Calculated properties

1. cubic titanium rhodium phosphide (TiRhP) (space group F-43m): PBEsol longitudinal sound velocity v<sub>l</sub> (polycrystalline) 6.484 km s⁻¹, transverse sound velocity v<sub>t</sub> of the polycrystalline aggregate 3.145 km s⁻¹, elastic Debye temperature θ<sub>D</sub> 423.2 K
2. rhombohedral intermetallic IrNi (space group R-3m): HSE06 theoretical band gap E<sub>g</sub> 0.0 eV
3. famatinite-type Cu<sub>3</sub>SbSe<sub>4</sub>, Ag-on-Cu substitution (site 1 of 2), sublattice concentration 1/12: r2SCAN+SOC substitutional energy 0.3 eV
4. (110)-oriented orthorhombic AlGaNAs surface (space group P222<sub>1</sub>), slab thickness = 3.6 Å: PBEsol surface energy σ 0.3 J/m²
5. rhombohedral Bi<sub>3</sub>La<sub>8</sub>Te<sub>4</sub>Se (space group R-3m), W-on-Bi substitution, sublattice concentration 1/6: PBEsol substitutional energy 4.8 eV
6. orthorhombic intermetallic Ca<sub>2</sub>PdAu (space group Cmmm): HSEsol density of states within about 0.4 eV of the Fermi energy 0.375 states/eV per atom
7. (100)-oriented monoclinic intermetallic Ru<sub>6</sub>Pt surface (space group C2/m), slab thickness = 4.4 Å: PBEsol surface energy σ 3.0 J/m²
8. tetragonal In<sub>4</sub>PAs<sub>2</sub>Sb (space group P-42m), neutral antisite As on the P sublattice, pure-element reservoirs, 32-atom supercell: PET-OMat-S (machine-learned potential) formation energy -0.1 eV
9. tetragonal zirconium titanium vanadium nitride (ZrTi<sub>2</sub>V<sub>2</sub>N<sub>5</sub>) (space group I4/mmm), (001) surface plane, slab thickness = 10.6 Å: PBEsol density of states within about 0.2 eV of the Fermi energy 0.654 states/eV per atom
10. cubic intermetallic TaNbMoMn (space group F-43m): HSE06 (remark: doubtful: it includes the strain energy of another functional's geometry) formation energy 0.3 eV atom⁻¹
11. Y5PdIn4 (space group P4/mmm), (101) surface, 13.8 Å film: r2SCAN+D3(BJ) surface energy σ 1.4 J/m²
12. CsCrVCl6 (space group P312): PET-OMat-S (machine-learned potential) B<sub>0</sub> 19 GPa
13. orthorhombic Hg<sub>4</sub>CdSeTe<sub>4</sub> (space group Imm2): PBEsol B<sub>0</sub> 43 GPa
14. monoclinic tin telluride (SnTe<sub>5</sub>) (space group P2/m), (100) surface plane, slab thickness = 11.0 Å: HSE06 (remark: doubtful: it includes the strain energy of another functional's geometry) surface energy σ 0.3 J/m²
15. trigonal Pt<sub>3</sub>SnSSe<sub>7</sub> (space group P3m1): r2SCAN+D3(BJ) density of states within about 0.4 eV of the Fermi energy 0.124 states/eV per atom
16. monoclinic uranium vanadium molybdenum oxide (UVMoO<sub>6</sub>) (space group Cm): mTASK largest single-site spin moment (m<sub>max</sub>) 1.867 μ_B
17. orthorhombic potassium sulfide (K<sub>2</sub>S<sub>3</sub>) (space group Cmc2<sub>1</sub>), (100) surface plane, slab thickness = 7.2 Å: r2SCAN conduction band minimum below the vacuum level 2.8 eV
18. MgAg2SnS4 (space group P-42m), As substituting for S, 1 in 16: r2SCAN total spin moment m<sub>s</sub> of the cell 1 μ_B, largest single-site spin moment (m<sub>max</sub>) 0.312 μ_B
19. CsTlI₄ (space group P2₁/c, No. 14): PBEsol formation energy -0.9 eV atom⁻¹
20. Zn3V2O8 (space group Cmce), As substituting for O (4-fold site), 1 in 16: HSE06 (remark: doubtful: it includes the strain energy of another functional's geometry) substitutional energy 6.1 eV
21. tetragonal intermetallic CaLaBi<sub>6</sub> (space group P4/mmm), Si-on-Bi substitution (next to 8 Bi and 4 Ca), sublattice concentration 1/24: HSE06 density of states within about 0.4 eV of the Fermi energy 0.486 states/eV per atom
22. RbNaPtC6N6 (space group P312): LDA (remark: doubtful) m<sub>h</sub>* (harmonic average over directions) 3.809 m_e
23. (100)-oriented orthorhombic intermetallic TiTaW<sub>4</sub> surface (space group Cmmm), slab thickness = 8.9 Å: r2SCAN workfunction 4.8 eV
24. monoclinic copper mercury indium telluride (CuHgInTe<sub>3</sub>) (space group Cm), (010) surface plane, slab thickness = 6.7 Å: HSE06 conduction band minimum below the vacuum level 3.8 eV
25. rhombohedral scandium zinc silicide (Sc<sub>4</sub>Zn<sub>3</sub>Si) (space group R-3m), neutral antisite Sc on the Zn sublattice (next to 8 Sc, 3 Si and 3 Zn), pure-element reservoirs, 32-atom supercell: HSE06 (remark: doubtful: it includes the strain energy of another functional's geometry) formation energy 1.6 eV
26. cubic cadmium selenide (CdSe) (space group Fm-3m), Nb-on-Cd substitution, sublattice concentration 1/16: vdW-DF-cx density of states within about 0.4 eV of the Fermi energy 0.277 states/eV per atom
27. rhombohedral yttrium scandium aluminum oxide (Y<sub>2</sub>ScAlO<sub>6</sub>) (space group R-3): N12 m<sub>h</sub>* (harmonic average over directions) 1.033 m_e
28. (100)-oriented tetragonal HgCd<sub>2</sub>S<sub>2</sub>Te surface (space group I-4m2), slab thickness = 4.3 Å: LDA conduction band minimum below the vacuum level 4.3 eV
29. trigonal intermetallic BaMgZn<sub>2</sub>Ga<sub>2</sub> (space group P-3m1), Li-on-Zn substitution, sublattice concentration 1/18: SevenNet-0 (machine-learned potential) substitutional energy 0.0 eV
30. tetragonal intermetallic RuIr<sub>2</sub>Co (space group P4/mmm): PBEsol lowest optical-branch frequency at the BZ center (negative for an imaginary mode) 113.8 cm^-1
31. monoclinic tin bismuth selenide (SnBiSe<sub>3</sub>) (space group P2<sub>1</sub>/m), (010) surface plane, slab thickness = 8.1 Å: TM (remark: doubtful: it includes the strain energy of another functional's geometry) surface energy σ 0.3 J/m²
32. tetragonal barium zinc germanide (BaZnGe<sub>3</sub>) (space group I4mm), (100) surface plane, slab thickness = 9.4 Å: EV93 (remark: doubtful) density of states within about 0.2 eV of the Fermi energy 0.402 states/eV per atom